## α-BiBO, +2.25% biaxial strain in the (100) plane, other dimensions held
DFT-PBE results
lowest optical phonon at the zone centre (negative if imaginary): 107.1 cm⁻¹

## half-Heusler MgNiBi, at 1 GPa
DFT (LDA) results
lowest optical phonon at the zone centre (negative if imaginary): 166.6 cm⁻¹